Compound	Space group	Functional	Result
CsEuS2	P63/mmc	r²SCAN+rVV10	absorption cross section per unit volume of a small sphere in water from 400 to 700 nm 5.3 μm²/μm³; absorption cross section per unit volume of a small sphere in water from 700 to 1350 nm 4.9 μm²/μm³
tetragonal CaCd<sub>4</sub>F<sub>10</sub>	I4/mmm	HSE06	calculated minimum direct band gap 5.66 eV; calculated SOC-corrected band gap 5.48 eV